Within PET-OMAD-S (machine-learned potential), Cd1 O3 Sn2 [C2/m, No. 12] is found to have a volume of 18 A^3/atom. C2 Hf1 Si1 [R3m, No. 160] was studied in PET-MAD-S 1.6 (machine-learned potential), where its volume equals 13 A^3/atom.